Compound; Symmetry; Method; Remark; Result
In3VO6; R-3; r2SCAN+U; has imaginary modes; "largest imaginary phonon frequency -128 1/cm; upper limit of the phonon spectrum 669 1/cm"
TiGeF6; Fm-3m; r2SCAN+U; has imaginary modes; "largest imaginary phonon frequency -151 1/cm; upper limit of the phonon spectrum 678 1/cm; maximum ωLO(Γ) 668 1/cm"